BaCa$_{5}$Sr$_{2}$Ta$_{4}$O$_{18}$ (P$\bar{6}$) by MACE-MPA-0 (machine-learned potential) => bulk modulus 92 GPa
TiAgIn (P6$_{3}$/mmc) by PET-OMat-S (machine-learned potential) => bulk modulus 88 GPa
La$_{4}$PdAg$_{3}$ (P4/mmm) by PBEsol => bulk modulus 62 GPa
Na$_{2}$SnF$_{6}$ (P$\bar{3}$1m) by PBEsol => bulk modulus 42 GPa